Calculated properties

With DFT-PBE, we obtain for SnBiSbTe4 in P2 a mean bond length at the Sn site for 4-fold coordination of 3.117 Å.